compound	space group	case	functional	remark	result
[Ge(C3H2O4)2(OH)2]²⁻ dissolved in water	-	octahedral, singlet, ligand bound by 4 carboxyl O; ligand, in any protonation state: malonate	B3LYP-D4/C-PCM with no outer waters	-	shortest bond length from Ge to the ligand's carboxyl O 1.941 Å; longest bond length from Ge to the ligand's carboxyl O 1.960 Å; shortest bond length from Ge to hydroxide 1.835 Å; longest bond length from Ge to hydroxide 1.841 Å
a single Co adatom on Cu(111) with a quarter monolayer of I	-	-	GGA-PBEsol	not checked against measurements; the added element's arrangement is assumed	hopping diffusion barrier in the easiest direction 0.278 eV
amorphous mixed oxide of indium, gallium and zinc in the atomic proportions 3:2:1	-	In atom (bonded to 6 O; 3.97 Å from the defect) at an O vacancy (charge 0; the missing O was bonded to 1 In and 2 Ga; nearest metals In at 1.7 Å, Ga at 1.8 Å, Ga at 2.6 Å, Ga at 3.1 Å and In at 3.8 Å)	r²SCAN	not checked against measurements; a learned potential made the glass; with the core hole its sign may differ	initial-state In 1s binding-energy shift (relative to its element's mean in the defect-free film) 0.06 eV; initial-state In 1s binding-energy shift (relative to the same atom without the defect) 0.15 eV
NiSi(010) surface step SiCl3N(CH3)2(ad) → SiCl2N(CH3)2(ad) + Cl(ad) (Ni/Si-terminated, cell edges b < a < c)	-	-	RPBE//rev-vdW-DF2	-	energy of the transition state relative to the gas-phase reactant 1.20 eV
bare (0001)-oriented cobalt surface	-	surface Co atom (bonded to 9 Co, and to B of the adsorbate; level with the adsorbate-free surface's top heavy atom) beside the adsorbed product of the step B2H6 → H* + B2H5* (B2H6 dissociates at its B-H bond), adsorbed at a surface density of 1.19 × 10¹⁴ per cm²	RPBE ΔSCF on r2SCAN+rVV10 geometries	its lab check passed, but had no case like this; the product may have lower forms; about the mean of a spin-split line	core-level Co 2p3/2 binding-energy shift (relative to the substrate's own line) -0.09 eV
one Ga atom filling a single Si vacancy 5.4 Å beneath the Sc-terminated (010) facet of ScSi	-	axes c < a < b	RPBE on rescaled rev-vdW-DF2 geometries	the same calculation in rev-vdW-DF2 missed its lab check on pure metals	substitution energy (Ga taken from gaseous GaH3 minus 3/2 H2, Si returned to solid Si) -0.76 eV
bare (111)-oriented rhodium surface	-	Br atom (bonded to Si) of intact adsorbed SiBr4, adsorbed at a surface density of 1.01 × 10¹⁴ per cm²	RPBE ΔSCF on r2SCAN+rVV10 geometries	not checked against measurements; at best metastable, as a reacted form is lower; a charge-transfer final state, so the main line may lie higher	core-level Br 3d5/2 binding-energy shift (relative to Br bonded to Si in gaseous SiBr4, after adding the adsorbate-free surface's work function) -1.29 eV
amorphous In-Zn-O with In:Zn = 2:1	-	24 Zn atoms, pristine, quenched model 7	HSE06 on r2SCAN geometries	such values missed their lab check; a learned potential made the glass	mean size of the quadrupole coupling C_Q of ⁶⁷Zn (over all) 20.4 MHz; mean size of the quadrupole coupling C_Q of ⁶⁷Zn (over the 15 bonded to 4 O) 22.5 MHz; mean size of the quadrupole coupling C_Q of ⁶⁷Zn (over the 9 bonded to 5 O) 17.0 MHz
molybdenum disulfide	-	recoiling Mo atom, 2H phase, S coordination 6, 150 atoms, 0 K, r2SCAN+rVV10 a and c, Miller-Bravais recoil direction [-0.32 1 -0.68 -0.47], 16° from the nearest bond, impact parameter 0.7 Å relative to the S atom 2.3 Å ahead	r2SCAN molecular dynamics	not checked against measurements	energy stored in the relaxed damage (after a recoil of 22.6 eV) 6.01 eV; energy stored in the relaxed damage (after a recoil of 24.8 eV) 11.13 eV
reactant adduct in the vapor-phase ligand-exchange step WH2Br3 + AlH3 → WH3Br2 + AlH2Br	-	multiplicity = 2	ωB97X-D3(BJ)	-	net spin population on the first reactant's atoms 0.97
amorphous Ga-Zn oxide (Ga:Zn = 2:1)	-	Ga atom (neighbours O at 1.80, 1.86 and 1.92 Å; H at 1.65 Å; nearest metal Zn at 3.06 Å; 1.65 Å from the defect) at an O vacancy holding one H (charge +1; as H on metal; the missing O was bonded to 2 Ga and 1 Zn; nearest metals Zn at 1.9 Å, Ga at 2.0 Å, Ga at 2.5 Å, Ga at 3.1 Å and Ga at 3.2 Å)	HSE06 ΔSCF on r2SCAN geometries	not checked against measurements; a learned potential made the glass; without the cell's charged background, about 0.2 eV higher per unit of positive charge	core-level Ga 2p binding-energy shift (relative to its element's mean in the defect-free film) 0.43 eV
fluorine-on-oxygen substitutional defect in amorphous indium-gallium-zinc oxide (In:Ga:Zn molar ratio of 10:1:1)	-	per-site values, averaged	HSE06 (relaxed in HSE06)	a learned potential made the glass; not checked against measurements; the sites that gave a value needn't be typical; some of the neutral vacancies are shallow in r2SCAN, and may ionise in a larger cell	Fermi level, counted upwards from the conduction band minimum, at which the ion takes two electrons and parts into a neutral O vacancy and a distant ion (charge +1) 0.83 eV
gas-phase reaction Hf(CH3)2Cp2 + Si(OH)3(Si(OH)3) → Hf(Si(OH)3)(CH3)2Cp + Si(OH)3(cyclo[CHCHCHCHCH])	-	second reactant: a molecular model of an oxygen vacancy, which is an Si-Si bond; surface modeled: silica	ωB97X-D3(BJ)	the new group bends back onto the metal, which a surface may not allow	reaction entropy at 298 K and 1 bar 32.8 J/(mol K); zero-point contribution to the reaction enthalpy -9.1 kJ/mol
AuAl2	Fm-3m	free-standing 0.42 nm thick (110) film, 2 atomic layers, 300 K, current along [001]	r²SCAN	not checked against measurements	ballistic conductance per width 3.63 G₀/nm; ballistic conductance per cross-sectional area 0.662 ×10¹⁵ S/m²; ratio to the bulk's ballistic conductance per area 0.903; ratio to the bulk's conductivity (at the same constant relaxation time) 0.774
bare tetragonal SrTiO3(001), TiO2-ended	-	ordered monolayer of the sulfonic acid C18H38O3S (R-SO3H → RSO3* + H*, R = octadecyl, H* on a surface anion), surface density 3.3 molecules per nm², 1 in each cell	rev-vdW-DF2	this kind of calculation missed its lab check; such tilts were far too large	tilt of the tails from the surface normal 55 degrees
the gas-phase oxidative addition Pt(CH3)2(CO)2 + CH3OH → PtH(CH3O)(CH3)2(CO)2	-	-	PW6B95-D3(BJ)//ωB97X-D3(BJ)	the same calculation in ωB97M-V missed its lab check on transition metals' reaction enthalpies; the path may end in a higher isomer of the product	reaction enthalpy at 298 K 136.3 kJ/mol
Al2O3(1-102) (α phase) with a fluorinated surface of 8.2 terminal and 8.2 bridging F per square nanometre	-	etch step *AlF + *O + HF(g) + HF(g) → *AlF-F + *O-H + HF(g), where F is shared with Al (HF splitting its H-F bond over AlF and O, with a second HF as the proton's relay), at a site with one Al that starts bonded to O at 1.83, O at 1.85, O at 1.88, O at 1.94, O at 2.00 and F at 1.93 Å, 1.22 nm² cell	r2SCAN+rVV10	not checked against measurements; a barrierless path may exist; a higher saddle may lie on the way; other bonds change too; the barrier may be largely the molecule's release from another site; the product isn't quite the equation's; the saddle covers only a later part of the step; the saddle covers only part of the step; the surface is metastable, as it has a lower form	reverse barrier (from the adsorbed products) 2.43 eV
WF6(g) + 6 Zn(C2H5)2(g) → W(s) + 6 Zn(C2H5)F(g) + 6 C2H4(g) + 3 H2(g)	-	-	rev-vdW-DF2	this method missed its lab check, putting depositions too far uphill	electronic reaction energy 5.00 eV; reaction free energy with each gas at 1 bar (200 °C) -1.22 eV; reaction free energy with each gas at 1 bar (300 °C) -2.34 eV; reaction free energy with each gas at 1 bar (400 °C) -3.44 eV
aqueous oxidation of the Si-Sb bond of SiH2(OH)-SbH2 (a cluster model of antimony-doped silicon) by peracetic acid	-	with 3 extra water molecules treated explicitly, 1 mol L⁻¹ etchant, oxidation via a multistep mechanism	r2SCAN-D4/SMD//B3LYP-D4	this method missed its lab check	Gibbs energy barrier at 25 °C (largest rise from the reactants or any minimum reached first) 61.4 kJ/mol; log10 of the Eyring rate per bond in s⁻¹ (25 °C, 1 mol/L of etchant) 2.0
bare (111)-oriented nickel surface	-	ordered monolayer of the thiol C6H6S (R-SH → RS* + ½ H2, R = phenyl), surface density 3.21 molecules per nm², 1 in each cell	rev-vdW-DF2	not checked against measurements; uncertain by about 0.2 μB; a ring has leant over, and binds through its carbons	change in the ferromagnetic slab's spin moment on coating -1.2 μB per molecule
interstitial H near the interface of SiO2 on the polar faces of Al0.25Ga0.75N	-	1.5 Å into the amorphous SiO2 from interface 1, the metal face, (0001), of Al0.25Ga0.75N against SiO2, bonded to 1 N at charge +1, bonded to 1 Al at charge -1	r²SCAN	one site in one model; shallow levels aren't counted; its depth differs with its charge	stable charge with the Fermi level at the VBM of Al0.25Ga0.75N 1 e; stable charge with the Fermi level at the CBM of Al0.25Ga0.75N -1 e
4H-silicon carbide	P63mc	Mg_Si-B_C complex, 4H polytype, charge 0, spin 1/2, on the hexagonal site of Si and the quasi-cubic site of C, about C1 symmetry, nucleus: Si with 4 C at 1.86 to 1.88 Å, 1.86 Å from the atom with the most spin	r2SCAN on HSE06 geometries	this charge is never the stable one; the isotropic part lacks core polarization	isotropic ²⁹Si hyperfine coupling a 21.1 MHz; axial ²⁹Si hyperfine coupling b (A∥ = a + 2b) 0.55 MHz
bare (110)-oriented molybdenum surface	-	C atom (in C10H9Ni; bonded to H and 2 C, and to 2 Mo of the surface) of reacted NiCp2 (split into C10H9Ni (on Mo) and H (on Mo)), adsorbed at a surface density of 0.89 × 10¹⁴ per cm²	r2SCAN+rVV10	other products may be lower	bond length C-H 1.10 Å; shortest bond length C-C 1.46 Å; longest bond length C-C 1.53 Å; shortest bond length C-Mo (to the surface) 2.16 Å; longest bond length C-Mo (to the surface) 2.63 Å; height above the adsorbate-free surface's top heavy atom 2.0 Å
hexagonal AlTa2C	P63/mmc	Pd_C defect	RPBE on r2SCAN geometries	not checked against measurements	solution energy (against bulk Pd and diamond) 6.80 eV